Relaxed structures from a DFT study of these cases:
- Si on Ga's site with added H near the interface of amorphous Al2O3 on β-Ga2O3(-201)
- Si on Ga's site near the interface of amorphous Al2O3 on β-Ga2O3(-201)

They can include metastable forms and reference structures, such as a clean host or a free molecule. Learned potentials proposed many of the starting structures, and made any amorphous part.

A periodic cell (Al48Ga59HO162Si, charge +2), relaxed in r2SCAN:
271
Lattice="10.5862 0 0 0.3246 10.5813 0 0 0 25.3893" pbc="T T T"
Al 0.461 9.926 0.023
Ga 5.974 8.674 0.124
Ga 3.68 6.652 0.209
Ga 9.88 2.252 0.346
Ga 7.831 0.137 0.421
Ga 1.691 4.228 0.435
O 3.376 4.852 0.83
O 5.447 6.94 0.795
O 7.602 9.073 1.049
O 0.984 2.67 1.097
O 0.398 5.509 1.081
O 4.766 9.942 1.11
O 9.594 0.461 1.182
O 3.881 1.903 1.242
O 6.21 4.011 1.164
O 8.392 6.131 1.17
O 6.654 1.423 1.274
O 2.619 7.679 1.295
O 10.49 8.484 1.317
O 1.851 10.421 1.319
O 8.826 3.375 1.43
Ga 6.463 5.878 2.018
Ga 4.343 3.754 2.084
Ga 2.082 1.594 2.228
Ga 1.043 7.174 2.237
Ga 8.695 8.017 2.185
Ga 3.22 9.268 2.16
Ga 5.078 0.783 2.41
Ga 7.275 2.891 2.479
Ga 9.391 4.937 2.475
Ga 10.847 10.104 2.627
O 4.948 5.299 3.141
O 2.774 3.197 3.183
O 7.13 7.35 3.174
O 3.324 0.376 3.303
O 5.509 2.518 3.341
O 9.903 6.708 3.268
O 7.674 4.633 3.366
O 4.286 8.192 3.447
O 1.495 8.824 3.414
O 0.637 1.065 3.504
O 2.07 6.033 3.456
O 9.269 9.435 3.474
O 6.451 10.257 3.536
O 8.322 1.767 3.622
O 10.521 3.934 3.599
Ga 3.791 6.49 3.947
Ga 5.995 8.53 4.012
Ga 10.014 2.258 4.141
Ga 1.667 4.35 4.067
Ga 7.8 0.095 4.152
Ga 3.205 0.515 5.146
Ga 9.769 6.883 5.125
Ga 5.382 2.647 5.189
Ga 7.568 4.774 5.203
Ga 1.395 8.951 5.241
O 4.891 0.967 5.757
O 7.069 3.097 5.776
O 9.265 5.223 5.765
O 0.85 7.291 5.786
O 3.066 9.443 5.795
O 1.503 4.485 5.95
O 3.678 6.607 5.882
O 5.881 8.71 5.918
O 7.697 0.257 6.006
O 2.082 1.696 5.998
O 9.88 2.387 6.004
O 4.236 3.837 5.973
O 6.426 5.963 5.979
O 8.637 8.048 5.986
O 10.814 10.155 6.012
Ga 4.864 5.383 6.949
Ga 1.921 6.228 6.947
Ga 4.12 8.342 6.931
Ga 0.512 1.13 6.98
Ga 8.113 2.031 6.997
Ga 2.687 3.25 6.973
Ga 10.302 4.14 6.978
Ga 7.07 7.493 6.965
Ga 9.25 9.59 6.986
Ga 6.273 10.48 6.973
O 9.323 0.779 8.011
O 6.561 1.443 8.025
O 0.926 2.891 7.999
O 8.749 3.567 8.034
O 3.111 5.039 8.014
O 0.385 5.648 8.046
O 5.286 7.138 8.006
O 2.56 7.76 8.005
O 7.495 9.238 8.016
O 4.742 9.866 8.018
O 5.89 4.338 8.241
O 1.529 0.069 8.283
O 3.71 2.209 8.252
O 8.085 6.448 8.261
O 10.279 8.551 8.291
Ga 3.256 0.502 8.715
Ga 5.411 2.652 8.771
Ga 7.586 4.766 8.786
Ga 9.796 6.848 8.763
Ga 1.412 8.943 8.775
Ga 9.19 0.941 9.838
Ga 0.795 3.059 9.833
Ga 2.982 5.22 9.864
Ga 5.148 7.276 9.854
Ga 7.394 9.374 9.86
O 0.299 1.368 10.432
O 2.467 3.545 10.434
O 4.671 5.614 10.459
O 6.832 7.727 10.464
O 9.089 9.841 10.495
O 3.143 0.597 10.609
O 8.033 2.126 10.63
O 10.22 4.26 10.606
O 6.197 10.572 10.589
O 5.279 2.788 10.652
O 7.469 4.922 10.672
O 9.716 7 10.662
O 3.882 8.361 10.75
O 1.34 9.037 10.719
O 1.925 6.499 10.803
Ga 1.439 0.322 11.524
Ga 6.461 1.548 11.617
Ga 8.65 3.689 11.626
Ga 10.097 8.679 11.641
Ga 4.682 9.997 11.61
Ga 3.546 2.467 11.654
Ga 5.701 4.545 11.702
Ga 0.251 5.749 11.661
Ga 7.868 6.642 11.716
Si 2.452 7.917 11.729
O 1.997 1.815 12.594
O 4.706 1.168 12.688
O 6.923 3.305 12.728
O 4.121 4.007 12.665
O 6.299 6.087 12.709
O 8.566 8.179 12.674
O 2.807 9.469 12.665
O 7.49 0.437 12.794
O 9.714 2.627 12.788
O 1.292 4.703 12.826
O 9.125 5.453 12.753
O 0.834 7.656 12.784
O 5.69 8.919 12.81
O 10.743 10.394 12.758
O 3.383 6.946 12.894
Ga 9.08 1.048 13.369
Ga 0.832 3.013 13.361
Ga 2.948 5.195 13.444
Ga 7.376 9.343 13.429
Ga 5.136 7.294 13.455
H 0.678 10.35 13.612
Al 4.654 1.213 14.501
Al 6.861 3.396 14.538
Al 2.85 9.649 14.469
Al 9.122 5.502 14.585
Al 0.595 7.636 14.66
O 4.478 10.136 14.903
O 1.301 0.217 14.981
O 6.284 1.759 14.963
O 8.536 3.876 15.037
O 10.766 5.969 15.079
O 9.049 0.973 15.18
O 0.714 2.89 15.173
O 5.639 4.539 15.194
O 2.864 5.067 15.24
O 2.194 8.201 15.221
O 3.498 2.307 15.311
O 7.982 6.676 15.293
O 5.302 7.377 15.291
O 7.26 9.479 15.255
O 9.974 8.748 15.39
Al 1.825 1.672 15.942
Al 6.401 6.071 15.924
Al 7.257 0.695 16.137
Al 4.038 3.891 16.088
Al 9.623 2.747 16.204
Al 5.552 9.05 16.175
Al 10.373 10.329 16.268
Al 8.424 8.245 16.41
Al 1.351 5.155 16.452
O 5.625 0.141 17.033
O 7.945 2.279 17.021
O 0.097 1.36 17.066
Al 2.328 8.305 17.061
O 10.475 4.161 17.166
O 3.945 9.062 17.249
O 8.701 10.213 17.239
O 1.447 6.776 17.331
O 6.724 8.068 17.327
O 2.651 4.187 17.405
O 6.909 5.241 17.384
O 1.018 9.487 17.428
O 2.586 1.022 17.483
O 5.077 3.493 17.64
O 9.279 7.167 17.687
Al 4.081 0.154 17.914
Al 6.953 3.392 18.084
Al 1.069 0.453 18.278
Al 8.188 5.916 18.37
Al 3.806 4.107 18.714
Al 0.286 7.38 18.697
Al 7.774 0.516 18.86
Al 10.208 4.08 18.911
O 8.454 4.226 18.962
O 6.612 1.893 19.15
Al 6.613 8.245 19.12
O 2.114 7.913 19.546
O 4.167 5.555 19.643
O 10.684 5.721 19.552
O 4.355 0.436 19.654
O 7.471 6.784 19.723
O 4.913 8.332 19.701
O 7.537 9.606 19.708
O 0.468 2.845 19.83
O 1.168 0.162 19.939
O 9.148 0.672 19.881
O 10.294 8.566 19.909
O 3.476 2.922 19.978
Al 3.6 7.167 20.108
Al 5.204 2.057 20.278
Al 1.935 3.049 20.813
Al 1.229 9.094 20.833
Al 4.408 9.704 20.793
Al 10.527 1.257 20.908
Al 9.055 9.577 20.881
O 5.805 3.706 20.95
Al 5.02 5.285 21.332
Al 0.316 5.795 21.308
Al 7.978 6.475 21.404
O 1.655 4.636 21.662
O 9.233 5.217 21.835
O 4.076 6.847 21.79
O 2.905 9.403 21.752
O 1.565 1.803 21.947
O 8.644 8.012 21.925
O 10.598 10.218 21.911
O 5.393 1.458 21.969
O 0.914 7.307 21.975
O 6.396 6.223 22.076
O 5.536 9.302 22.082
O 9.494 2.193 22.234
O 8.14 10.534 22.314
Al 6.155 0.053 22.749
Al 5.602 3.12 22.759
O 4.28 4.388 22.752
Al 5.476 7.626 22.828
Al 8.887 3.716 22.902
Al 9.256 0.633 23.218
Al 2.641 4.739 23.166
O 7.186 3.687 23.485
Al 3.098 9.391 23.55
Al 1.734 1.702 23.674
Al 0.979 7.355 23.716
Al 8.623 8.274 23.678
O 6.914 7.949 23.993
O 3.051 0.512 24.096
O 2.057 3.388 24.151
O 2.185 6.112 24.212
O 9.868 7.024 24.232
O 4.259 8.136 24.187
O 1.521 8.935 24.257
O 0.234 1.013 24.359
O 5.264 2.405 24.407
O 9.748 4.129 24.418
O 9.407 9.714 24.405
O 6.196 10.485 24.506
O 8.256 1.663 24.683
Al 4.482 0.959 25.141
Al 6.813 2.87 25.142
Al 9.584 5.648 25.298

A periodic cell (Al48Ga59HO162Si, charge +2), relaxed in r2SCAN:
271
Lattice="10.5862 0 0 0.3246 10.5813 0 0 0 25.3893" pbc="T T T"
Al 0.457 9.914 0.026
Ga 5.969 8.665 0.123
Ga 3.673 6.641 0.211
Ga 7.826 0.129 0.423
Ga 9.874 2.24 0.35
Ga 1.684 4.216 0.443
O 3.371 4.841 0.824
O 5.441 6.93 0.788
O 7.599 9.062 1.041
O 0.978 2.657 1.096
O 0.395 5.5 1.078
O 4.76 9.934 1.105
O 9.588 0.452 1.18
O 3.876 1.894 1.241
O 6.202 4.003 1.164
O 8.387 6.124 1.166
O 6.648 1.417 1.268
O 2.61 7.672 1.287
O 10.485 8.475 1.312
O 1.845 10.411 1.316
O 8.816 3.369 1.422
Ga 6.455 5.87 2.018
Ga 4.338 3.746 2.085
Ga 2.077 1.584 2.231
Ga 1.038 7.166 2.238
Ga 8.689 8.008 2.184
Ga 3.213 9.258 2.16
Ga 5.07 0.775 2.412
Ga 7.269 2.884 2.481
Ga 9.384 4.93 2.475
Ga 10.842 10.095 2.628
O 4.941 5.291 3.137
O 2.767 3.191 3.177
O 7.121 7.343 3.167
O 3.318 0.367 3.302
O 5.503 2.508 3.341
O 9.897 6.7 3.265
O 7.668 4.625 3.364
O 2.067 6.023 3.448
O 4.28 8.179 3.439
O 1.49 8.815 3.411
O 0.631 1.057 3.5
O 9.261 9.428 3.467
O 6.446 10.246 3.528
O 8.319 1.757 3.615
O 10.517 3.924 3.592
Ga 3.785 6.48 3.952
Ga 5.986 8.521 4.012
Ga 10.009 2.25 4.143
Ga 1.66 4.343 4.069
Ga 7.794 0.086 4.152
Ga 3.198 0.505 5.148
Ga 9.764 6.875 5.125
Ga 5.38 2.636 5.191
Ga 7.565 4.764 5.204
Ga 1.39 8.94 5.241
O 4.886 0.956 5.752
O 7.068 3.085 5.773
O 9.263 5.213 5.758
O 0.848 7.277 5.777
O 3.064 9.429 5.787
O 1.502 4.478 5.949
O 3.675 6.59 5.88
O 5.866 8.7 5.914
O 7.689 0.249 6.002
O 2.077 1.691 5.995
O 9.878 2.382 6.001
O 4.233 3.824 5.975
O 6.422 5.951 5.976
O 8.628 8.042 5.976
O 10.808 10.15 5.998
Ga 1.916 6.216 6.95
Ga 4.114 8.334 6.934
Ga 0.508 1.12 6.979
Ga 8.11 2.021 6.999
Ga 2.686 3.238 6.978
Ga 10.299 4.135 6.978
Ga 4.862 5.37 6.951
Ga 7.065 7.484 6.961
Ga 9.245 9.584 6.981
Ga 6.261 10.472 6.974
O 9.32 0.771 7.999
O 6.557 1.431 8.025
O 0.927 2.891 7.994
O 8.749 3.559 8.033
O 3.107 5.019 8.02
O 0.376 5.644 8.047
O 5.281 7.122 8.002
O 2.559 7.746 7.991
O 7.472 9.224 7.998
O 4.728 9.864 8.026
O 5.891 4.322 8.243
O 1.528 0.057 8.271
O 3.708 2.198 8.263
O 8.083 6.439 8.256
O 10.283 8.542 8.267
Ga 3.242 0.498 8.746
Ga 5.412 2.637 8.785
Ga 7.587 4.756 8.789
Ga 9.789 6.851 8.769
Ga 1.415 8.93 8.766
Ga 9.18 0.923 9.832
Ga 0.787 3.057 9.826
Ga 7.356 9.366 9.842
Ga 2.989 5.183 9.872
Ga 5.15 7.247 9.85
O 0.291 1.371 10.402
O 9.047 9.819 10.432
O 2.459 3.515 10.461
O 4.677 5.586 10.462
O 6.828 7.712 10.458
O 3.097 0.605 10.646
O 8.027 2.119 10.619
O 10.234 4.256 10.635
O 6.176 10.569 10.602
O 5.279 2.765 10.667
O 7.482 4.909 10.672
O 9.714 7.02 10.665
O 3.897 8.339 10.737
O 1.379 8.996 10.689
O 1.944 6.473 10.793
Ga 1.338 0.279 11.551
Ga 6.483 1.529 11.633
Ga 8.658 3.662 11.627
Ga 4.657 9.982 11.61
Ga 3.533 2.429 11.666
Ga 5.706 4.521 11.704
Ga 0.257 5.786 11.66
Ga 7.884 6.64 11.701
Si 2.457 7.902 11.706
Ga 10.084 8.748 11.661
O 10.733 10.299 12.617
O 4.686 1.163 12.711
O 1.932 1.798 12.656
O 6.926 3.298 12.723
O 4.113 3.986 12.673
O 6.316 6.068 12.705
O 8.563 8.168 12.688
O 2.856 9.451 12.655
O 7.516 0.442 12.827
O 9.689 2.586 12.818
O 1.299 4.737 12.834
O 9.14 5.452 12.751
O 0.856 7.624 12.766
O 5.7 8.913 12.805
O 3.401 6.945 12.894
Ga 9.211 0.898 13.346
Ga 0.772 3.083 13.347
Ga 2.965 5.2 13.444
Ga 5.162 7.281 13.436
Ga 7.38 9.35 13.43
H 1.706 0.979 13.992
Al 2.968 9.614 14.432
Al 4.69 1.22 14.517
Al 6.908 3.388 14.523
Al 9.147 5.522 14.567
Al 0.585 7.701 14.62
O 1.671 0.472 14.859
O 4.574 10.115 14.908
O 6.314 1.763 14.967
O 8.572 3.896 15.023
O 0.194 6.02 15.073
O 9.105 0.969 15.185
O 0.761 2.966 15.178
O 5.685 4.543 15.178
O 2.161 8.296 15.228
O 3.581 2.361 15.332
O 2.91 5.121 15.253
O 7.998 6.68 15.287
O 5.322 7.376 15.284
O 7.296 9.474 15.272
O 9.968 8.771 15.434
Al 6.42 6.07 15.909
Al 7.263 0.718 16.146
Al 1.93 1.879 16.069
Al 4.103 3.938 16.063
Al 9.634 2.77 16.178
Al 5.588 9.053 16.172
Al 1.346 5.17 16.421
Al 8.423 8.197 16.381
Al 10.271 10.345 16.369
O 5.648 0.147 17.048
O 0.154 1.395 17.041
O 7.955 2.319 16.995
Al 2.326 8.328 17.069
O 10.465 4.187 17.162
O 3.951 9.077 17.242
O 1.468 6.782 17.331
O 6.74 8.066 17.33
O 8.68 10.273 17.292
O 2.609 4.089 17.356
O 6.928 5.251 17.375
O 1.042 9.555 17.384
O 2.636 1.061 17.525
O 5.08 3.543 17.634
O 9.29 7.16 17.687
Al 4.111 0.148 17.927
Al 6.961 3.411 18.073
Al 1.104 0.489 18.275
Al 8.196 5.916 18.375
Al 3.768 4.087 18.691
Al 0.291 7.356 18.708
Al 7.745 0.521 18.898
Al 10.206 4.076 18.906
O 8.453 4.228 18.971
O 6.599 1.91 19.135
Al 6.615 8.239 19.122
O 2.109 7.928 19.522
O 4.116 5.54 19.623
O 10.693 5.711 19.557
O 4.369 0.428 19.666
O 7.473 6.78 19.724
O 4.909 8.324 19.689
O 7.524 9.601 19.726
O 0.47 2.837 19.818
O 1.159 0.163 19.931
O 9.132 0.675 19.897
O 10.293 8.565 19.895
O 3.464 2.91 19.967
Al 3.587 7.163 20.091
Al 5.199 2.062 20.282
Al 1.929 3.041 20.817
Al 1.224 9.098 20.827
Al 4.41 9.691 20.794
Al 10.518 1.252 20.913
O 5.792 3.707 20.947
Al 9.052 9.568 20.889
Al 5 5.28 21.324
Al 0.308 5.782 21.317
Al 7.969 6.466 21.409
O 1.645 4.623 21.667
O 2.901 9.398 21.744
O 9.225 5.207 21.834
O 4.07 6.845 21.769
O 1.557 1.794 21.947
O 8.644 8.002 21.925
O 10.597 10.208 21.907
O 5.399 1.459 21.968
O 0.912 7.299 21.966
O 6.383 6.215 22.068
O 5.536 9.295 22.08
O 9.49 2.186 22.235
O 8.139 10.525 22.316
Al 6.153 0.048 22.75
O 4.269 4.383 22.748
Al 5.596 3.12 22.764
Al 5.47 7.619 22.825
Al 8.882 3.708 22.907
Al 9.251 0.626 23.224
Al 2.632 4.727 23.173
O 7.181 3.682 23.487
Al 3.093 9.384 23.547
Al 1.728 1.692 23.676
Al 0.975 7.349 23.711
Al 8.619 8.265 23.681
O 6.908 7.939 23.988
O 3.048 0.504 24.09
O 2.051 3.376 24.154
O 2.18 6.107 24.205
O 9.865 7.014 24.226
O 4.252 8.126 24.176
O 1.516 8.929 24.25
O 0.228 1.003 24.358
O 5.259 2.399 24.407
O 9.746 4.123 24.415
O 9.405 9.704 24.403
O 6.19 10.476 24.503
O 8.252 1.653 24.679
Al 4.477 0.95 25.142
Al 6.807 2.861 25.147
Al 9.581 5.64 25.298

A periodic cell (Al48Ga59HO162Si, charge +2), relaxed in HSE06:
271
Lattice="10.5862 0 0 0.3246 10.5813 0 0 0 25.3893" pbc="T T T"
Al 0.459 9.92 0.022
Ga 5.968 8.675 0.112
Ga 3.667 6.648 0.208
Ga 7.83 0.137 0.425
Ga 9.87 2.243 0.354
Ga 1.678 4.222 0.434
O 3.364 4.846 0.814
O 5.438 6.938 0.771
O 7.6 9.069 1.027
O 0.979 2.66 1.083
O 0.393 5.505 1.072
O 4.758 9.941 1.103
O 9.589 0.456 1.174
O 3.876 1.897 1.239
O 6.201 4.005 1.16
O 8.389 6.127 1.167
O 6.646 1.423 1.263
O 2.611 7.676 1.293
O 10.483 8.482 1.316
O 1.842 10.414 1.319
O 8.817 3.372 1.427
Ga 6.446 5.882 2.006
Ga 4.332 3.753 2.076
Ga 2.07 1.591 2.228
Ga 1.034 7.176 2.24
Ga 8.685 8.017 2.18
Ga 3.213 9.265 2.153
Ga 5.065 0.783 2.407
Ga 7.264 2.893 2.476
Ga 9.376 4.937 2.473
Ga 10.84 10.098 2.624
O 4.932 5.304 3.118
O 7.111 7.355 3.15
O 2.758 3.202 3.164
O 3.313 0.376 3.3
O 5.5 2.514 3.339
O 9.892 6.706 3.266
O 7.665 4.63 3.365
O 2.064 6.028 3.449
O 4.276 8.184 3.438
O 1.48 8.821 3.414
O 0.619 1.068 3.487
O 9.25 9.443 3.454
O 6.442 10.253 3.524
O 8.312 1.764 3.615
O 10.512 3.929 3.589
Ga 3.781 6.486 3.947
Ga 5.981 8.53 4.006
Ga 7.787 0.096 4.15
Ga 10.001 2.257 4.14
Ga 1.654 4.349 4.063
Ga 3.202 0.5 5.149
Ga 9.769 6.869 5.128
Ga 5.383 2.631 5.19
Ga 7.568 4.759 5.205
Ga 1.392 8.936 5.243
O 4.889 0.952 5.745
O 7.069 3.082 5.77
O 9.265 5.208 5.754
O 0.852 7.272 5.772
O 3.066 9.424 5.78
O 1.507 4.472 5.946
O 3.681 6.583 5.878
O 5.871 8.692 5.91
O 7.691 0.243 6.001
O 2.083 1.679 6.006
O 9.881 2.377 6
O 4.241 3.813 5.989
O 6.43 5.941 5.991
O 8.637 8.033 5.987
O 10.814 10.141 6.011
Ga 1.917 6.211 6.95
Ga 4.116 8.331 6.932
Ga 0.508 1.116 6.98
Ga 8.11 2.019 7
Ga 2.686 3.233 6.978
Ga 10.298 4.132 6.978
Ga 4.862 5.367 6.954
Ga 7.067 7.481 6.961
Ga 9.246 9.581 6.982
Ga 6.262 10.47 6.973
O 9.316 0.771 8.001
O 6.551 1.434 8.016
O 0.925 2.891 7.996
O 8.742 3.562 8.024
O 3.103 5.021 8.025
O 0.369 5.646 8.036
O 5.277 7.123 8.006
O 2.554 7.748 7.979
O 7.47 9.223 8.001
O 4.723 9.868 8.013
O 1.528 0.052 8.277
O 3.707 2.194 8.269
O 5.891 4.319 8.251
O 8.083 6.437 8.263
O 10.286 8.538 8.273
Ga 3.24 0.495 8.747
Ga 5.409 2.635 8.787
Ga 7.585 4.756 8.79
Ga 9.789 6.85 8.771
Ga 1.416 8.925 8.768
Ga 9.183 0.911 9.836
Ga 0.792 3.047 9.829
Ga 7.359 9.354 9.845
Ga 2.994 5.173 9.879
Ga 5.153 7.236 9.855
O 0.294 1.362 10.399
O 9.049 9.809 10.431
O 2.461 3.507 10.462
O 4.682 5.574 10.461
O 6.829 7.702 10.459
O 3.1 0.59 10.649
O 8.033 2.102 10.631
O 10.241 4.24 10.646
O 6.181 10.552 10.616
O 5.284 2.752 10.671
O 7.489 4.898 10.676
O 9.724 7.011 10.668
O 1.389 8.984 10.693
O 1.951 6.461 10.81
O 3.903 8.322 10.751
Ga 1.339 0.269 11.549
Ga 6.485 1.517 11.637
Ga 8.659 3.649 11.629
Ga 4.658 9.97 11.616
Ga 3.536 2.421 11.672
Ga 5.707 4.512 11.711
Ga 0.258 5.775 11.664
Ga 7.884 6.631 11.708
Si 2.458 7.893 11.716
Ga 10.085 8.738 11.665
O 10.728 10.296 12.606
O 4.683 1.157 12.719
O 1.93 1.79 12.65
O 6.927 3.293 12.729
O 4.108 3.984 12.666
O 6.312 6.064 12.701
O 8.558 8.166 12.683
O 2.86 9.437 12.659
O 7.517 0.433 12.834
O 9.688 2.576 12.822
O 1.295 4.726 12.841
O 9.143 5.451 12.755
O 0.861 7.625 12.774
O 5.7 8.905 12.814
O 3.402 6.937 12.906
Ga 9.211 0.89 13.349
Ga 0.771 3.071 13.347
Ga 2.96 5.191 13.445
Ga 5.164 7.274 13.44
Ga 7.378 9.344 13.435
H 1.726 0.969 13.98
Al 2.976 9.601 14.433
Al 4.692 1.213 14.525
Al 6.913 3.381 14.53
Al 9.155 5.517 14.57
Al 0.588 7.7 14.63
O 1.686 0.463 14.842
O 4.579 10.107 14.911
O 6.315 1.757 14.97
O 8.578 3.894 15.023
O 0.198 6.02 15.078
O 9.103 0.958 15.187
O 0.759 2.94 15.174
O 5.689 4.533 15.187
O 2.159 8.299 15.238
O 3.584 2.352 15.348
O 2.906 5.104 15.251
O 8.004 6.67 15.291
O 5.335 7.369 15.286
O 7.301 9.465 15.277
O 9.966 8.766 15.445
Al 6.426 6.061 15.908
Al 1.927 1.853 16.056
Al 4.099 3.934 16.08
Al 7.265 0.717 16.152
Al 9.642 2.766 16.177
Al 5.595 9.049 16.176
Al 1.361 5.176 16.431
Al 8.42 8.184 16.381
Al 10.26 10.341 16.379
O 5.645 0.142 17.045
O 0.154 1.384 17.036
O 7.957 2.325 16.986
Al 2.323 8.334 17.08
O 10.486 4.178 17.16
O 3.95 9.075 17.243
O 1.463 6.79 17.334
O 6.746 8.067 17.335
O 8.675 10.287 17.302
O 2.635 4.126 17.372
O 6.927 5.255 17.378
O 1.036 9.555 17.389
O 2.63 1.053 17.521
O 5.088 3.548 17.645
O 9.287 7.161 17.692
Al 4.109 0.144 17.923
Al 6.966 3.413 18.067
Al 1.101 0.488 18.274
Al 8.192 5.921 18.376
Al 3.785 4.103 18.706
Al 0.289 7.358 18.71
Al 7.745 0.522 18.906
Al 10.21 4.083 18.901
O 8.459 4.234 18.956
O 6.605 1.916 19.133
Al 6.621 8.243 19.125
O 2.119 7.937 19.519
O 4.126 5.553 19.637
O 10.688 5.716 19.558
O 4.368 0.436 19.66
O 7.473 6.783 19.727
O 4.914 8.334 19.688
O 7.529 9.603 19.73
O 0.464 2.844 19.818
O 1.153 0.173 19.929
O 9.128 0.674 19.907
O 10.301 8.57 19.895
O 3.463 2.92 19.97
Al 3.594 7.176 20.099
Al 5.201 2.07 20.279
Al 1.924 3.047 20.813
Al 1.228 9.106 20.818
Al 4.413 9.7 20.789
Al 10.515 1.257 20.916
Al 9.059 9.573 20.89
O 5.786 3.712 20.95
Al 5 5.288 21.331
Al 0.303 5.784 21.317
Al 7.969 6.47 21.412
O 1.642 4.627 21.663
O 2.904 9.403 21.735
O 9.221 5.208 21.834
O 4.077 6.856 21.772
O 1.549 1.803 21.944
O 8.65 8.003 21.919
O 10.599 10.211 21.905
O 5.41 1.463 21.961
O 0.912 7.295 21.965
O 6.383 6.223 22.07
O 5.533 9.307 22.076
O 9.485 2.187 22.24
O 8.142 10.515 22.327
O 4.266 4.389 22.747
Al 6.154 0.053 22.75
Al 5.593 3.123 22.76
Al 5.471 7.633 22.82
Al 8.876 3.708 22.913
Al 9.254 0.628 23.226
Al 2.628 4.734 23.166
O 7.176 3.677 23.486
Al 3.094 9.391 23.539
Al 1.721 1.7 23.672
Al 0.974 7.355 23.707
Al 8.62 8.282 23.67
O 6.91 7.957 23.976
O 3.042 0.512 24.084
O 2.04 3.386 24.145
O 2.182 6.115 24.199
O 9.863 7.025 24.224
O 4.253 8.138 24.169
O 1.519 8.933 24.246
O 0.227 1.008 24.356
O 5.254 2.4 24.401
O 9.733 4.136 24.416
O 9.411 9.711 24.403
O 6.179 10.482 24.498
O 8.252 1.657 24.682
Al 4.472 0.954 25.138
Al 6.801 2.856 25.144
Al 9.581 5.652 25.296
